DFT results

formula	symmetry	system	functional	remark	frequency of the lowest Γ-point optical mode (negative values denote imaginary frequencies) [cm-1]
monoclinic Pb2In3	C2/m, No. 12	-	MACE-MPA-0 (machine-learned potential)	doubtful	21.54
dhcp gold	-	-	PBE	-	24.04
TiTaMo2	Pmmm	-	PET-OMAD-S (machine-learned potential)	-	136.2
tetragonal GeMgSeTe	P4/mmm, No. 123	-	PBEsol	-	-99.86
NaYF4	R-3m	+1.5% uniaxial strain along [0001]	PBE	doubtful	90.05
cubic InAgPdTi	F-43m, No. 216	under 4 GPa pressure	PBEsol	-	114.7
δ-niobium dihydride	-	-	MACE-MPA-0 (machine-learned potential)	-	1095
rhombohedral GaIn7AsSb7	R3m, No. 160	-	PET-OMat-S (machine-learned potential)	-	15.57
cuprite copper(I) oxide	-	+1.2% equibiaxial strain in (110)	MACE-MPA-0 (machine-learned potential)	-	56.39
monoclinic PtZrS4	C2/m, No. 12	uniaxial [001] strain of +0.8%	PET-OMAD-S+D3(BJ) (machine-learned potential)	-	-97.41
orthorhombic AlIn2P2Sb	Imm2, No. 44	-	r²SCAN	-	55.19
quartz (silica)	P3121, No. 152	-1.5% equibiaxial strain in (0001)	Vashishta (force field)	-	117.2